Computed values

Within rev-vdW-DF2, atomic oxygen occupying a subsurface interstice of aluminum/iridium-terminated IrAl(110) (least strongly bound atom of the O adlayer (5.9 nm⁻², 3 per cell), lowest-energy site at a depth of 2.15 to 4.3 Å, other adatoms remaining on the surface) (remark: a whole plane shifted sideways, so it may depend on the slab's size) is found to have a maximum host displacement Δr_max due to all O atoms in the cell of 0.73 Å and an energy cost of the host-lattice distortion caused by all O atoms in the cell together of 3.05 eV. atomic silicon on Al(111) (2.0 Si atoms per nm², energetically preferred site) was studied in rev-vdW-DF2, where its Δr_max (host atoms) equals 0.11 Å and its elastic strain energy stored in the host lattice equals 0.09 eV.